Computed values

formula & space group & method & result & experimental value \\
\hline
Hg₂CoPt₃Se₆ & P-3m1 & DFT (r2SCAN) & volumetric mass density 10.17 g/cm³; energy above the convex hull of competing phases 23 meV/atom; E_coh 3.53 eV/atom; density of states at the Fermi level 0.29 per eV per atom & - \\
AgCuZr₂F₁₁ & Cmmm & DFT (r2SCAN) & volumetric mass density 4.10 g/cm³; energy above the convex hull of competing phases 117 meV/atom; E_coh 4.97 eV/atom & - \\
RbPbO(BO₃) & Pnma & DFT (r2SCAN) & volumetric mass density 5.86 g/cm³; E_coh 4.82 eV/atom & - \\
K₂PdC₄ & P-3m1 & DFT (r2SCAN) & volumetric mass density 2.22 g/cm³; energy above the convex hull of competing phases 238 meV/atom; E_coh 5.00 eV/atom & - \\
MgIr₃B₂ & P6₂22 & DFT (r2SCAN) & volumetric mass density 13.76 g/cm³; energy above the convex hull of competing phases 72 meV/atom; E_coh 6.27 eV/atom; density of states at the Fermi level 0.45 per eV per atom & - \\
Ar₂LuInF₆ & Fm-3m & DFT (r2SCAN) & volumetric mass density 5.18 g/cm³; energy above the convex hull of competing phases 86 meV/atom; E_coh 4.00 eV/atom & - \\
Rb2AgAsS4 & P-1 & r2SCAN+rVV10 & volumetric mass density 3.65 g/cm³; energy above the convex hull of competing phases 0 meV/atom; E_coh 3.29 eV/atom & - \\
Li₂TlMgBr₆ & P-1 & r2SCAN+rVV10 & volumetric mass density 4.50 g/cm³; energy above the convex hull of competing phases 73 meV/atom; E_coh 2.98 eV/atom & - \\
KAuI2 & P21/c & r2SCAN+rVV10 & volumetric mass density 5.45 g/cm³; E_coh 2.73 eV/atom & - \\
MgAg₂Sn & Pmmn & DFT (PBE) & volumetric mass density 7.46 g/cm³; E_coh 2.56 eV/atom; density of states at the Fermi level 0.22 per eV per atom & - \\
CoSi & Pnma & DFT (r2SCAN) & volumetric mass density 6.29 g/cm³; E_coh 5.12 eV/atom & CoSi (FeSi type, P213): density = 6.506 g/cm³ \\
CsAlO₂ & Fd-3m & DFT (r2SCAN) & volumetric mass density 4.75 g/cm³; energy above the convex hull of competing phases -162 meV/atom; E_coh 5.26 eV/atom & - \\
AcBe₂SeBr₅ & P-42₁m & r2SCAN+rVV10 & volumetric mass density 4.92 g/cm³; E_coh 3.99 eV/atom & - \\
W₃NiB₃ & Cmcm & DFT (r2SCAN) & volumetric mass density 14.85 g/cm³; energy above the convex hull of competing phases -8 meV/atom; E_coh 7.17 eV/atom; density of states at the Fermi level 0.28 per eV per atom & - \\
K₂SiP₂ & Ibam & r2SCAN+rVV10 & volumetric mass density 2.10 g/cm³; energy above the convex hull of competing phases -104 meV/atom; E_coh 3.36 eV/atom & - \\
Sr4N2Cl5 & Immm & r2SCAN+rVV10 & volumetric mass density 3.45 g/cm³; energy above the convex hull of competing phases 25 meV/atom; E_coh 4.41 eV/atom & - \\